First-principles data

At the DD-RSH-CAM level, Sr₂HfPtO₆ (space group Fm3̄m) shows a calculated smallest direct gap of 4.842 eV and a median energy of the optical transitions of 10.42 eV.
According to PBEsol, CsKNa2Mg4P4 (space group I4mm) has a calculated smallest direct gap of 1.290 eV.
At the HSE06 level, Mo₄Te₅S₃ (space group Cm) shows a calculated smallest direct gap of 1.396 eV.
At the PBEsol level, Cu₂ZnO₄ (space group I4₁/a) (keeping the Ag₂ZnO₄ lattice) shows a calculated smallest direct gap of 0.429 eV.
At the LDA level, SrPbPBr (space group Pmm2) (remark: doubtful: the gap is so narrow that the bands may be crossed or inverted) shows a calculated smallest direct gap of 1.041 eV.
At the WC level, ferruccite (NaBF4) (space group Cmcm) (+1.2% uniaxial strain along [001]) shows a calculated smallest direct gap of 8.377 eV.
At the rVV10 level, CsSbTe₂ (space group R3m) shows a calculated smallest direct gap of 1.133 eV.
At the GLLB-SC level, V₂MoO₈ (space group Cmm2) ([100] axis strained uniaxially by +1.5%) shows a calculated smallest direct gap of 2.565 eV.
According to HSEsol, carbon diselenide (space group Pa3̄) has a calculated smallest direct gap of 3.234 eV and a hole mass (harmonic mean over directions) of 1.083 m_e.
At the TPSSh level, HZO (space group P4/nmm) shows a calculated smallest direct gap of 4.525 eV.
According to PBEsol, Y₂NiZnO₆ (space group R3̄) (keeping the Y₂PdZnO₆ lattice) has a calculated smallest direct gap of 1.105 eV.
According to HSE06, CsRbAg₆Te₄ (space group C2/m) has a calculated smallest direct gap of 2.964 eV and a hole mass (harmonic mean over directions) of 0.644 m_e.
According to r2SCAN, Cs2RbAsF6 (space group Fm-3m) (+2.4% biaxial strain in the (110) plane) has a calculated smallest direct gap of 4.931 eV.
At the HISS level, MgTiBr₆ (space group R3̄) shows a calculated smallest direct gap of 2.810 eV, a hole mass (harmonic mean over directions) of 0.634 m_e, a shear modulus (Hill average) of 18.29 GPa, a Young's modulus (Hill average) of 43.81 GPa, an elastic constant C11 of 42.06 GPa and an elastic constant C12 of 6.79 GPa.
At the HSE06 level, lithium niobite (space group P6₃/mmc) ([11̄00] axis strained uniaxially by -1.5%) shows a calculated smallest direct gap of 2.356 eV, a hole mass (harmonic mean over directions) of 0.642 m_e, an energy relative to the unstrained cell of 3.150 meV/atom and a uniaxial stress, positive in tension of -6.783 GPa.
According to HSE06, Ga₃AlAsSb₃ (space group R3m) (keeping the Ga₃AlPSb₃ lattice) has a calculated smallest direct gap of 0.154 eV.